First-principles data

Formula & Space group & expt. & Functional & Formation enthalpy [eV atom⁻¹] \\
\hline
rock-salt CMo & - & CMo (phase not stated): formation enthalpy = -28.5 kJ/mol (298.15 K) & r2SCAN & 0.16 \\
Bi6O8S & C2/m, No. 12 & - & HSE06 & -0.96 \\